## rhombohedral GaTiBr$_{6}$ (#148)
r²SCAN results
unit-cell parameter a: 6.513 Å
c-axis length: 17.60 Å
density: 4.601 g/cm3
average nearest-neighbour interatomic distance: 2.551 Å

## Ni8Al2P (Immm)
PET-OMat-S (machine-learned potential) results
lowest Γ-point phonon frequency excluding acoustic modes (imaginary reported as negative): 77.56 cm-1